a-SiO₂ (normal density, bond-switching model), one N2 molecule, single-cell bottleneck in a ring containing 7 silicon and 7 oxygen atoms, center-to-nearest-atom distance 2.32 Å in the pristine glass, closest approach 2.53 Å between N and O, evaluated at the transition state by r2SCAN+rVV10 (remark: the glass is a bond-switching model) -> Bader charge of the molecule -0.03 e, bond length in the molecule 1.113 Å, largest displacement of an atom of the glass 0.41 Å, strain energy of the glass 0.43 eV
organosilicate glass (SiCOH) with one methyl group to three Si (modelled as Si30C10O55H30), one CO molecule, at one cell's lowest site, centred 2.58 Å from the nearest atom of the undisturbed glass, closest contact C to H 2.69 Å, at rest by r2SCAN+rVV10 (remark: the glass is a bond-switching model) -> Bader charge of the molecule -0.01 e, bond length in the molecule 1.138 Å, largest displacement of an atom of the glass 0.16 Å, strain energy of the glass 0.01 eV
amorphous Si₄₀O₇₀ cell representing SiOₓ at x = 1.75, one H2 molecule, static structure, most stable location in one simulation box, center-to-nearest-atom distance in undisturbed glass: 3.14 Å, shortest contact: H···O 2.94 Å by r2SCAN+rVV10 (remark: the glass is a bond-switching model) -> Bader charge of the molecule 0.01 e, bond length in the molecule 0.747 Å, largest displacement of an atom of the glass 0.02 Å, strain energy of the glass 0.00 eV
Si₂₂C₂₂O₃₃H₆₆ supercell representing low-k OSG (SiCOH) with one terminal methyl per Si, one triplet O2 molecule, static structure, most stable location in one simulation box, center-to-nearest-atom distance in undisturbed glass: 2.71 Å, shortest contact: O···H 2.53 Å by r2SCAN+rVV10 (remark: the glass is a bond-switching model; the search can miss sites where the gas takes an electron or reacts) -> Bader charge of the molecule -0.03 e, share of the free molecule's spin that stays on it 0.99, bond length in the molecule 1.224 Å, largest displacement of an atom of the glass 0.24 Å, strain energy of the glass 0.01 eV
PSG with a cation fraction P/(P + Si) of 1/9 (model Si₃₂P₄O₇₄), one CO2 molecule, at the TS, bottleneck of one cell, d(center–nearest atom) = 2.02 Å in the unperturbed host, guest–host d_min = 2.46 Å for C···O by r2SCAN+rVV10 (remark: the glass is a bond-switching model; bonds of the glass change; what the saddle joins is unconfirmed; the barrier is only a lower bound for its path) -> Bader charge of the molecule -0.04 e, longest bond length in the molecule 1.168 Å, largest displacement of an atom of the glass 0.93 Å, strain energy of the glass 0.78 eV
non-crystalline Si₄O₅N₂, one CO2 molecule, static structure, most stable location in one simulation box, center-to-nearest-atom distance in undisturbed glass: 2.7 Å, shortest contact: C···O 2.74 Å by r2SCAN+rVV10 (remark: a learned potential made the glass; for the intact gas, which may also react with the glass) -> Bader charge of the molecule -0.03 e, longest bond length in the molecule 1.174 Å, largest displacement of an atom of the glass 0.05 Å, strain energy of the glass 0.03 eV
amorphous SiCN:H with a hydrogen content of 39 at.% (simulation cell Si₃₆N₂₂C₂₈H₅₄), one NH3 molecule, static structure, most stable location in one simulation box, center-to-nearest-atom distance in undisturbed glass: 2 Å, shortest contact: N···H 1.90 Å by r2SCAN+rVV10 (remark: the glass is a bond-switching model) -> Bader charge of the molecule 0.02 e, longest bond length in the molecule 1.020 Å, largest displacement of an atom of the glass 0.27 Å, strain energy of the glass 0.05 eV
CH₂-bridged OSG (SiCOH) with CH₂ at 25% of the bridging sites (modeled as Si₃₂C₁₆O₄₈H₃₂), one NH3 molecule, at the TS, bottleneck of one cell, d(center–nearest atom) = 1.67 Å in the unperturbed host, guest–host d_min = 2.08 Å for H···O by r2SCAN+rVV10 (remark: the glass is a bond-switching model) -> Bader charge of the molecule 0.01 e, longest bond length in the molecule 1.022 Å, largest displacement of an atom of the glass 0.55 Å, strain energy of the glass 0.16 eV
a-Si:H with 10 at.% H (H₁₂Si₁₀₈ model), one HF molecule, static structure, most stable location in one simulation box, center-to-nearest-atom distance in undisturbed glass: 2.89 Å, shortest contact: H···Si 2.28 Å by r2SCAN+rVV10 (remark: a learned potential made the glass; for the intact gas, which may also react with the glass) -> Bader charge of the molecule -0.14 e, bond length in the molecule 0.962 Å, largest displacement of an atom of the glass 0.10 Å, strain energy of the glass 0.03 eV
borophosphosilicate glass (BPSG) with 3 B and 2 P atoms per 14 Si atoms (Si₂₈B₆P₄O₇₅ cell), one CH4 molecule, transition state at the bottleneck of one simulation cell, in a ring of 4 Si, 1 B, 2 P and 7 O atoms, centered 1.94 Å from the nearest atom of the unperturbed glass, shortest contact H–O 2.14 Å by r2SCAN+rVV10 (remark: the glass is a bond-switching model) -> Bader charge of the molecule 0.00 e, longest bond length in the molecule 1.087 Å, largest displacement of an atom of the glass 0.67 Å, strain energy of the glass 0.89 eV
non-crystalline TiO₂, one H2O molecule, at the TS, bottleneck of one cell, d(center–nearest atom) = 2.04 Å in the unperturbed host, guest–host d_min = 1.59 Å for H···O by r2SCAN+rVV10 (remark: a learned potential made the glass; for the intact gas, which may also react with the glass; the gas only turns or shifts at the saddle; a lower path may be missing) -> Bader charge of the molecule -0.01 e, longest bond length in the molecule 0.990 Å, largest displacement of an atom of the glass 0.46 Å, strain energy of the glass 1.26 eV
methyl-terminated OSG (SiCOH) with Me/Si ≈ 0.67 (Si₂₇C₁₈O₄₅H₅₄ cell), one H2 molecule, static structure, most stable location in one simulation box, center-to-nearest-atom distance in undisturbed glass: 3.07 Å, shortest contact: H···O 2.88 Å by r2SCAN+rVV10 (remark: the glass is a bond-switching model) -> Bader charge of the molecule 0.00 e, bond length in the molecule 0.746 Å, largest displacement of an atom of the glass 0.25 Å, strain energy of the glass 0.01 eV